Computed values

r2SCAN meta-GGA predicts that trigonal CrMn2 [#164] has a magnitude of C_Q(Mn) of 1.90 MHz and a highest-frequency Mn NQR line of 0.569 MHz.
r2SCAN+rVV10 predicts that tetragonal Sb2SnY4 [#122] has a magnitude of C_Q(Sb) of 112 MHz and a highest-frequency Sb NQR line of 33.4 MHz.